Calculated properties

amorphous Ge39Si17Se44 by r2SCAN with HSE06's shift (remark: a learned potential made the glass; this method failed a lab check: Tauc gap, between like materials) -> calculated optical gap E_opt from Tauc extrapolation 0.949 eV
amorphous Hf0.47Si0.31Zr0.22OxNy (N/(N+O) = 0.33) by r2SCAN with HSE06's shift (remark: a learned potential made the glass) -> calculated optical gap E_opt from Tauc extrapolation 3.73 eV, n(633 nm) 2.177
amorphous Al2O3-SiO2-HfO2 (31.6 mol% Al2O3 and 21.1 mol% HfO2, balance SiO2) by r2SCAN with HSE06's shift (remark: a learned potential made the glass) -> calculated optical gap E_opt from Tauc extrapolation 6.29 eV, n(633 nm) 1.674
amorphous Hf45Ba22Ti20Zr13 oxide by r2SCAN with HSE06's shift (remark: a learned potential made the glass) -> calculated optical gap E_opt from Tauc extrapolation 4.59 eV, n(633 nm) 2.054
amorphous Ta0.86Zn0.14O2.29 by r2SCAN with HSE06's shift (remark: a learned potential made the glass) -> calculated optical gap E_opt from Tauc extrapolation 4.69 eV, n(633 nm) 2.099
amorphous Si0.64Al0.27Ca0.09OxNy (N/(N+O) = 0.23) by r2SCAN with HSE06's shift (remark: a learned potential made the glass) -> calculated optical gap E_opt from Tauc extrapolation 5.75 eV, n(633 nm) 1.660
amorphous Ge45S19Sb8Se28 by r2SCAN with HSE06's shift (remark: a learned potential made the glass; this method failed a lab check: Tauc gap, between like materials) -> calculated optical gap E_opt from Tauc extrapolation 0.699 eV
amorphous Zr0.9Si0.1O2 by r2SCAN with HSE06's shift (remark: a learned potential made the glass) -> calculated optical gap E_opt from Tauc extrapolation 5.12 eV, n(633 nm) 2.123
amorphous Si0.8P0.13Ge0.07O2.065 by r2SCAN with HSE06's shift (remark: a learned potential made the glass) -> calculated optical gap E_opt from Tauc extrapolation 6.80 eV, n(633 nm) 1.468
amorphous Ta2O5-BaO-TiO2-GeO2 (25 mol% Ta2O5, 21.2 mol% TiO2 and 15 mol% GeO2, balance BaO) by r2SCAN with HSE06's shift (remark: a learned potential made the glass) -> calculated optical gap E_opt from Tauc extrapolation 4.63 eV, n(633 nm) 1.968
amorphous Si67Ba33 oxide by r2SCAN with HSE06's shift (remark: a learned potential made the glass) -> calculated optical gap E_opt from Tauc extrapolation 6.13 eV, n(633 nm) 1.633
amorphous Sb20Sn5Te75 by r2SCAN with HSE06's shift (remark: a learned potential made the glass; this method failed a lab check: Tauc gap, between like materials) -> calculated optical gap E_opt from Tauc extrapolation 0.293 eV
amorphous Zr46Hf34Sc20 oxide by r2SCAN with HSE06's shift (remark: a learned potential made the glass) -> calculated optical gap E_opt from Tauc extrapolation 5.29 eV, n(633 nm) 2.109
amorphous Ge34Se50Te16 by r2SCAN with HSE06's shift (remark: a learned potential made the glass; this method failed a lab check: Tauc gap, between like materials) -> calculated optical gap E_opt from Tauc extrapolation 1.09 eV
amorphous Si0.56B0.44OxNy (N/(N+O) = 0.42) by r2SCAN with HSE06's shift (remark: a learned potential made the glass) -> calculated optical gap E_opt from Tauc extrapolation 5.00 eV, n(633 nm) 1.689
amorphous HfO2-Ta2O5-Al2O3-ZrO2 (21.5 mol% Ta2O5, 17.4 mol% Al2O3 and 9.7 mol% ZrO2, balance HfO2) by r2SCAN with HSE06's shift (remark: a learned potential made the glass) -> calculated optical gap E_opt from Tauc extrapolation 4.91 eV, n(633 nm) 2.000
amorphous Ag5As48Se47 by r2SCAN with HSE06's shift (remark: a learned potential made the glass; this method failed a lab check: Tauc gap, between like materials) -> calculated optical gap E_opt from Tauc extrapolation 1.23 eV
amorphous Si85Ca15 oxynitride with 52% N by r2SCAN with HSE06's shift (remark: a learned potential made the glass) -> calculated optical gap E_opt from Tauc extrapolation 5.11 eV, n(633 nm) 1.811
amorphous S54Si46 by r2SCAN with HSE06's shift (remark: a learned potential made the glass; this method failed a lab check: Tauc gap, between like materials) -> calculated optical gap E_opt from Tauc extrapolation 2.50 eV
amorphous Si38Ba35B27 oxynitride with 19% N by r2SCAN with HSE06's shift (remark: a learned potential made the glass) -> calculated optical gap E_opt from Tauc extrapolation 5.02 eV, n(633 nm) 1.714
amorphous Si0.55La0.26Zr0.19OxNy (N/(N+O) = 0.35) by r2SCAN with HSE06's shift (remark: a learned potential made the glass) -> calculated optical gap E_opt from Tauc extrapolation 4.28 eV, n(633 nm) 1.985
amorphous Sn0.76Hf0.24O2 by r2SCAN with HSE06's shift (remark: a learned potential made the glass) -> calculated optical gap E_opt from Tauc extrapolation 2.87 eV, n(633 nm) 2.061
amorphous SnO2-In2O3-ZnO-ZrO2 (20.9 mol% ZnO, 20.9 mol% ZrO2 and 16.3 mol% In2O3, balance SnO2) by r2SCAN with HSE06's shift (remark: a learned potential made the glass) -> calculated optical gap E_opt from Tauc extrapolation 2.84 eV, n(633 nm) 2.073
amorphous Bi2O3-PbO (43.9 mol% Bi2O3, balance PbO) by r2SCAN with HSE06's shift (remark: a learned potential made the glass) -> calculated optical gap E_opt from Tauc extrapolation 2.81 eV, n(633 nm) 2.415